Calculated properties

crystal, symmetry, system, functional, remark, result
stannite Ag2CdGeSe4, I-42m, "F on Se's site, in the growth that favours it most", r2SCAN+rVV10 with HSE06 band edges, further charges may be stable, defect formation energy at the valence band maximum (q = +1) 0.64 eV; defect formation energy at the valence band maximum (q = -1) 2.26 eV; defect formation energy at the valence band maximum (q = -2) 3.69 eV
Mg2(SeO3)F2, Pnma, "interstitial Mg, in the growth that favours it most", r2SCAN with HSE06 band edges, further charges may be stable, defect formation energy at the valence band maximum (q = +2) -2.34 eV; defect formation energy at the valence band maximum (q = +1) 1.15 eV; defect formation energy at the valence band maximum (q = 0) 4.70 eV
MgPd2PtO6, Cmmm, "Pt on Mg's site, in equilibrium with the phases into which the crystal would decompose", r2SCAN with HSE06 band edges, -, defect formation energy at the valence band maximum (q = +1) 1.22 eV; defect formation energy at the valence band maximum (q = 0) 1.69 eV
copper indium aluminum sulfide (Cu2InAlS4), I-4, "Sn substitutional on In (SnIn), growth conditions giving the lowest defect formation energy", r2SCAN with HSE06 band edges, -, defect formation energy at the valence band maximum (q = +1) -0.42 eV; defect formation energy at the valence band maximum (q = 0) 0.90 eV; defect formation energy at the valence band maximum (q = -1) 2.62 eV
pyrochlore Tm2Ti2O7, -, "N substitutional on O (NO), 48f site at (0.42, 0.12, 0.12), most favorable growth conditions for the defect", r2SCAN with HSE06 band edges, -, defect formation energy at the valence band maximum (q = +3) -3.75 eV; defect formation energy at the valence band maximum (q = +2) -2.21 eV; defect formation energy at the valence band maximum (q = 0) 2.92 eV; defect formation energy at the valence band maximum (q = -1) 4.46 eV
cristobalite-like GeSe2, I-42d, "As substitutional on Se (AsSe), growth conditions giving the lowest defect formation energy", r2SCAN+rVV10 with HSE06 band edges, -, defect formation energy at the valence band maximum (q = +1) 0.61 eV; defect formation energy at the valence band maximum (q = 0) 0.95 eV; defect formation energy at the valence band maximum (q = -1) 2.21 eV
SrB2O4, Pbcn, "Be substitutional on B (BeB), growth conditions giving the lowest defect formation energy", r2SCAN with HSE06 band edges, -, defect formation energy at the valence band maximum (q = +1) 2.37 eV; defect formation energy at the valence band maximum (q = 0) 2.61 eV; defect formation energy at the valence band maximum (q = -1) 4.37 eV
Zn2Ge2As3P, C2, "Sb on Ge's site, in the growth that favours it most", r2SCAN with HSE06 band edges, -, defect formation energy at the valence band maximum (q = +1) 0.33 eV; defect formation energy at the valence band maximum (q = 0) 1.46 eV; defect formation energy at the valence band maximum (q = -1) 2.92 eV; defect formation energy at the valence band maximum (q = -2) 4.85 eV